{"compound": "trigonal Ca3PtGa3Sn2", "space_group": "P31m, No. 157", "system": "In_Sn defect, 1 in 6", "method": "r²SCAN", "N(E) within ~0.4 eV of E_F [states/eV per atom]": 0.386}
{"compound": "orthorhombic PbO (lead monoxide)", "space_group": "Pnma, No. 62", "system": "two-dimensional crystal, 1 layer", "method": "r²SCAN+rVV10", "average nearest-neighbor distance [Å]": 2.219, "z_max − z_min of the atomic positions [Å]": 2.782, "unit-cell parameter a [Å]": 3.491, "lattice parameter b [Å]": 3.535}